First-principles data

ScAlN2 (scandium aluminum nitride) (R-3m, No. 166), +2% (11-20) biaxial strain / TPSS (remark: doubtful) / mean electron mass: 0.38 m_e
ZrTiSi2 (zirconium titanium silicide) (Pmc21, No. 26) / MACE-MPA-0 (machine-learned potential) / energy of formation: -0.82 eV/atom